First-principles data

HSE06 + Boltzmann transport with a constant relaxation time predicts that L12 Zr3Al (structure optimized with r2SCAN) (remark: the same calculation in r2SCAN missed its lab check on Hall coefficients for a constant mean free path; the mean Hall coefficient's sign depends on the scattering that is assumed) has a low-field Hall coefficient R0 at T = 295 K of 1.91 ×10⁻¹⁰ m³/C.
LAK + Boltzmann transport with a constant mean free path gives Ir2Si [Pnma] (r2SCAN structure, axes b < a < c) (remark: the same calculation in r2SCAN missed its lab check; a component's sign depends on the scattering that is assumed) an ordinary low-field Hall coefficient RH for B ∥ a at 295 K (negative for electrons) of 2.32 ×10⁻¹⁰ m³/C, a low-field Hall coefficient R0 for H ∥ b at T = 295 K of -0.547 ×10⁻¹⁰ m³/C, an ordinary Hall coefficient R0 in the low-field limit (T = 295 K, H ∥ c, negative for electrons) of -1.04 ×10⁻¹⁰ m³/C and an ordinary Hall coefficient R0 in the weak-field limit at 295 K, averaged over directions (negative for electron-like carriers) of 0.242 ×10⁻¹⁰ m³/C.
PBEsol + Boltzmann transport with a constant relaxation time gives B2 LuMg (structure optimized with r2SCAN) (remark: the same calculation in r2SCAN missed its lab check on Hall coefficients for a constant mean free path; the mean Hall coefficient's sign depends on the scattering that is assumed) a low-field Hall coefficient R0 at T = 295 K of -0.880 ×10⁻¹⁰ m³/C.
LAK + Boltzmann transport with a constant mean free path predicts that BaCu8As4 [#87] (structure optimized with r2SCAN) (remark: the same calculation in r2SCAN missed its lab check; so anisotropic that a polycrystal's value can lie far from the mean) has an ordinary low-field Hall coefficient RH for B ∥ a at 295 K (negative for electrons) of 4.81 ×10⁻¹⁰ m³/C, an ordinary Hall coefficient R0 in the low-field limit (T = 295 K, H ∥ c, negative for electrons) of 1.48 ×10⁻¹⁰ m³/C and an ordinary Hall coefficient R0 in the weak-field limit at 295 K, averaged over directions (negative for electron-like carriers) of 3.70 ×10⁻¹⁰ m³/C.
HSE06 + Boltzmann transport with a constant relaxation time predicts that NiPd2Te2 [Ibam] (r2SCAN structure, axes c < a < b) (remark: the same calculation in r2SCAN missed its lab check on Hall coefficients for a constant mean free path; the mean Hall coefficient's sign depends on the scattering that is assumed) has an ordinary low-field Hall coefficient RH for B ∥ a at 295 K (negative for electrons) of 5.42 ×10⁻¹⁰ m³/C, a low-field Hall coefficient R0 for H ∥ b at T = 295 K of -2.06 ×10⁻¹⁰ m³/C, an ordinary Hall coefficient R0 in the low-field limit (T = 295 K, H ∥ c, negative for electrons) of 1.46 ×10⁻¹⁰ m³/C and an ordinary Hall coefficient R0 in the weak-field limit at 295 K, averaged over directions (negative for electron-like carriers) of 1.61 ×10⁻¹⁰ m³/C.
HSE06 + Boltzmann transport with a constant relaxation time predicts that L21 Cu2TiIn (structure optimized with r2SCAN) (remark: the same calculation in r2SCAN missed its lab check on Hall coefficients for a constant mean free path) has a low-field Hall coefficient R0 at T = 295 K of -2.20 ×10⁻¹⁰ m³/C.
HSE06 + Boltzmann transport with a constant mean free path gives LiSr2Ge3 [Fddd] (r2SCAN structure, axes a < b < c) (remark: the same calculation in r2SCAN missed its lab check; its Fermi surface is small, so slight doping could change this greatly; so anisotropic that a polycrystal's value can lie far from the mean) an ordinary low-field Hall coefficient RH for B ∥ a at 295 K (negative for electrons) of 115 ×10⁻¹⁰ m³/C, a low-field Hall coefficient R0 for H ∥ b at T = 295 K of 61.3 ×10⁻¹⁰ m³/C, an ordinary Hall coefficient R0 in the low-field limit (T = 295 K, H ∥ c, negative for electrons) of -134 ×10⁻¹⁰ m³/C and an ordinary Hall coefficient R0 in the weak-field limit at 295 K, averaged over directions (negative for electron-like carriers) of 14.1 ×10⁻¹⁰ m³/C.
HSE06 + Boltzmann transport with a constant relaxation time predicts that B11 TiAu (structure optimized with r2SCAN) (remark: the same calculation in r2SCAN missed its lab check on Hall coefficients for a constant mean free path; so anisotropic that a polycrystal's value can lie far from the mean) has an ordinary low-field Hall coefficient RH for B ∥ a at 295 K (negative for electrons) of 0.357 ×10⁻¹⁰ m³/C, an ordinary Hall coefficient R0 in the low-field limit (T = 295 K, H ∥ c, negative for electrons) of 1.64 ×10⁻¹⁰ m³/C and an ordinary Hall coefficient R0 in the weak-field limit at 295 K, averaged over directions (negative for electron-like carriers) of 0.785 ×10⁻¹⁰ m³/C.
HSE06 + Boltzmann transport with a constant relaxation time gives Y2Ru3Ge5 [Ibam] (r2SCAN structure, axes c < a < b) (remark: the same calculation in r2SCAN missed its lab check on Hall coefficients for a constant mean free path; this method found a gap on its coarse mesh, which may be false; the mean Hall coefficient's sign depends on the scattering that is assumed; so anisotropic that a polycrystal's value can lie far from the mean) an ordinary low-field Hall coefficient RH for B ∥ a at 295 K (negative for electrons) of -18.9 ×10⁻¹⁰ m³/C, a low-field Hall coefficient R0 for H ∥ b at T = 295 K of 9.34 ×10⁻¹⁰ m³/C, an ordinary Hall coefficient R0 in the low-field limit (T = 295 K, H ∥ c, negative for electrons) of 1.82 ×10⁻¹⁰ m³/C and an ordinary Hall coefficient R0 in the weak-field limit at 295 K, averaged over directions (negative for electron-like carriers) of -2.58 ×10⁻¹⁰ m³/C.
PBEsol + Boltzmann transport with a constant mean free path predicts that Y2Ni12P7 [#174] (structure optimized with r2SCAN) (remark: the same calculation in r2SCAN missed its lab check; so anisotropic that a polycrystal's value can lie far from the mean) has an ordinary low-field Hall coefficient RH for B ∥ a at 295 K (negative for electrons) of 1.31 ×10⁻¹⁰ m³/C, an ordinary Hall coefficient R0 in the low-field limit (T = 295 K, H ∥ c, negative for electrons) of 12.4 ×10⁻¹⁰ m³/C and an ordinary Hall coefficient R0 in the weak-field limit at 295 K, averaged over directions (negative for electron-like carriers) of 5.02 ×10⁻¹⁰ m³/C.
LAK + Boltzmann transport with a constant relaxation time predicts that In5Bi3 [#140] (structure optimized with r2SCAN) (remark: the same calculation in r2SCAN missed its lab check on Hall coefficients for a constant mean free path; without dispersion, so weakly bound layers or chains may lie too far apart; a component's sign depends on the scattering that is assumed; may not be converged) has an ordinary low-field Hall coefficient RH for B ∥ a at 295 K (negative for electrons) of -6.44 ×10⁻¹⁰ m³/C, an ordinary Hall coefficient R0 in the low-field limit (T = 295 K, H ∥ c, negative for electrons) of 0.798 ×10⁻¹⁰ m³/C and an ordinary Hall coefficient R0 in the weak-field limit at 295 K, averaged over directions (negative for electron-like carriers) of -4.03 ×10⁻¹⁰ m³/C.
r²SCAN + Boltzmann transport with a constant mean free path gives BaNiSn3 [#107] (structure optimized with r2SCAN) (remark: this method missed its lab check; the bands' parts of the mean Hall coefficient nearly cancel, so unequal scattering could change even its sign) an ordinary low-field Hall coefficient RH for B ∥ a at 295 K (negative for electrons) of 1.51 ×10⁻¹⁰ m³/C, an ordinary Hall coefficient R0 in the low-field limit (T = 295 K, H ∥ c, negative for electrons) of 2.69 ×10⁻¹⁰ m³/C and an ordinary Hall coefficient R0 in the weak-field limit at 295 K, averaged over directions (negative for electron-like carriers) of 1.90 ×10⁻¹⁰ m³/C.
LAK + Boltzmann transport with a constant relaxation time predicts that L21 Ni2TaGa (structure optimized with r2SCAN) (remark: the same calculation in r2SCAN missed its lab check on Hall coefficients for a constant mean free path; the lattice has imaginary phonons at 295 K in one or more functionals) has a low-field Hall coefficient R0 at T = 295 K of 1.72 ×10⁻¹⁰ m³/C.
r²SCAN + Boltzmann transport with a constant relaxation time gives Sr2Cu2O5 [#55] (r²SCAN meta-GGA geometry, axes labelled b, a, c from longest to shortest) (remark: this method missed its lab check on Hall coefficients for a constant mean free path; it has a gap, or nearly one, in some functional, so may be no metal; the mean Hall coefficient's sign depends on the scattering that is assumed; so anisotropic that a polycrystal's value can lie far from the mean) an ordinary low-field Hall coefficient RH for B ∥ a at 295 K (negative for electrons) of -33.2 ×10⁻¹⁰ m³/C, a low-field Hall coefficient R0 for H ∥ b at T = 295 K of -20.2 ×10⁻¹⁰ m³/C, an ordinary Hall coefficient R0 in the low-field limit (T = 295 K, H ∥ c, negative for electrons) of 29.8 ×10⁻¹⁰ m³/C and an ordinary Hall coefficient R0 in the weak-field limit at 295 K, averaged over directions (negative for electron-like carriers) of -7.88 ×10⁻¹⁰ m³/C.
r²SCAN with spin–orbit coupling + Boltzmann transport with a constant mean free path predicts that Li2AgSn [Fm-3m] (r2SCAN structure) (remark: the same calculation in r2SCAN missed its lab check; the lattice has imaginary phonons at 295 K in one or more functionals) has a low-field Hall coefficient R0 at T = 295 K of 0.732 ×10⁻¹⁰ m³/C.
r²SCAN + Boltzmann transport with a constant mean free path gives LuRhGe [#62] (structure optimized with r2SCAN, axes chosen so that c > a > b) (remark: this method missed its lab check; the bands' parts of the mean Hall coefficient nearly cancel, so unequal scattering could change even its sign) an ordinary low-field Hall coefficient RH for B ∥ a at 295 K (negative for electrons) of 3.47 ×10⁻¹⁰ m³/C, a low-field Hall coefficient R0 for H ∥ b at T = 295 K of 2.01 ×10⁻¹⁰ m³/C, an ordinary Hall coefficient R0 in the low-field limit (T = 295 K, H ∥ c, negative for electrons) of -5.17 ×10⁻¹⁰ m³/C and an ordinary Hall coefficient R0 in the weak-field limit at 295 K, averaged over directions (negative for electron-like carriers) of 0.107 ×10⁻¹⁰ m³/C.
r²SCAN with spin–orbit coupling + Boltzmann transport with a constant mean free path gives CaPtSi [#198] (structure optimized with r2SCAN) (remark: the same calculation in r2SCAN missed its lab check) a low-field Hall coefficient R0 at T = 295 K of 8.88 ×10⁻¹⁰ m³/C.
PBEsol + Boltzmann transport with a constant relaxation time predicts that La2PI2 [#164] (structure optimized with r2SCAN) (remark: the same calculation in r2SCAN missed its lab check on Hall coefficients for a constant mean free path; without dispersion, so weakly bound layers or chains may lie too far apart; so anisotropic that a polycrystal's value can lie far from the mean; numerically unsure, as it hardly conducts in one direction) has an ordinary low-field Hall coefficient RH for B ∥ a at 295 K (negative for electrons) of -3.67 ×10⁻¹⁰ m³/C, an ordinary Hall coefficient R0 in the low-field limit (T = 295 K, H ∥ c, negative for electrons) of -8.59 ×10⁻¹⁰ m³/C and an ordinary Hall coefficient R0 in the weak-field limit at 295 K, averaged over directions (negative for electron-like carriers) of -5.31 ×10⁻¹⁰ m³/C.
HSE06 + Boltzmann transport with a constant relaxation time predicts that YCuP2 [P4/nmm] (r2SCAN structure) (remark: the same calculation in r2SCAN missed its lab check on Hall coefficients for a constant mean free path; the mean Hall coefficient's sign depends on the scattering that is assumed; so anisotropic that a polycrystal's value can lie far from the mean; numerically unsure, as it hardly conducts in one direction) has an ordinary low-field Hall coefficient RH for B ∥ a at 295 K (negative for electrons) of -5.75 ×10⁻¹⁰ m³/C, an ordinary Hall coefficient R0 in the low-field limit (T = 295 K, H ∥ c, negative for electrons) of 0.712 ×10⁻¹⁰ m³/C and an ordinary Hall coefficient R0 in the weak-field limit at 295 K, averaged over directions (negative for electron-like carriers) of -3.60 ×10⁻¹⁰ m³/C.
r²SCAN + Boltzmann transport with a constant mean free path gives LaCuPb [#194] (structure optimized with r2SCAN) (remark: this method missed its lab check; the mean Hall coefficient's sign depends on the scattering that is assumed; the bands' parts of the mean Hall coefficient nearly cancel, so unequal scattering could change even its sign; so anisotropic that a polycrystal's value can lie far from the mean) an ordinary low-field Hall coefficient RH for B ∥ a at 295 K (negative for electrons) of -7.42 ×10⁻¹⁰ m³/C, an ordinary Hall coefficient R0 in the low-field limit (T = 295 K, H ∥ c, negative for electrons) of -0.863 ×10⁻¹⁰ m³/C and an ordinary Hall coefficient R0 in the weak-field limit at 295 K, averaged over directions (negative for electron-like carriers) of -5.24 ×10⁻¹⁰ m³/C.
r²SCAN with spin–orbit coupling + Boltzmann transport with a constant mean free path predicts that ScRuP [#189] (structure optimized with r2SCAN) (remark: the same calculation in r2SCAN missed its lab check; so anisotropic that a polycrystal's value can lie far from the mean) has an ordinary low-field Hall coefficient RH for B ∥ a at 295 K (negative for electrons) of -2.99 ×10⁻¹⁰ m³/C, an ordinary Hall coefficient R0 in the low-field limit (T = 295 K, H ∥ c, negative for electrons) of 53.4 ×10⁻¹⁰ m³/C and an ordinary Hall coefficient R0 in the weak-field limit at 295 K, averaged over directions (negative for electron-like carriers) of 15.8 ×10⁻¹⁰ m³/C.
PBEsol + Boltzmann transport with a constant relaxation time predicts that BaIn2 [#74] (r²SCAN geometry, a < b < c setting) (remark: the same calculation in r2SCAN missed its lab check on Hall coefficients for a constant mean free path) has an ordinary low-field Hall coefficient RH for B ∥ a at 295 K (negative for electrons) of -3.39 ×10⁻¹⁰ m³/C, a low-field Hall coefficient R0 for H ∥ b at T = 295 K of -0.526 ×10⁻¹⁰ m³/C, an ordinary Hall coefficient R0 in the low-field limit (T = 295 K, H ∥ c, negative for electrons) of -3.90 ×10⁻¹⁰ m³/C and an ordinary Hall coefficient R0 in the weak-field limit at 295 K, averaged over directions (negative for electron-like carriers) of -2.61 ×10⁻¹⁰ m³/C.
r²SCAN with spin–orbit coupling + Boltzmann transport with a constant mean free path gives Heusler Pd2ZrAl (structure optimized with r2SCAN) (remark: the same calculation in r2SCAN missed its lab check; the lattice has imaginary phonons at 295 K in one or more functionals) a low-field Hall coefficient R0 at T = 295 K of 0.019 ×10⁻¹⁰ m³/C.
r²SCAN with spin–orbit coupling + Boltzmann transport with a constant mean free path gives K2Mg5Sn3 [I4/mmm] (r2SCAN structure) (remark: the same calculation in r2SCAN missed its lab check; a component's sign depends on the scattering that is assumed; so anisotropic that a polycrystal's value can lie far from the mean) an ordinary low-field Hall coefficient RH for B ∥ a at 295 K (negative for electrons) of 40.2 ×10⁻¹⁰ m³/C, an ordinary Hall coefficient R0 in the low-field limit (T = 295 K, H ∥ c, negative for electrons) of 44.3 ×10⁻¹⁰ m³/C and an ordinary Hall coefficient R0 in the weak-field limit at 295 K, averaged over directions (negative for electron-like carriers) of 41.5 ×10⁻¹⁰ m³/C.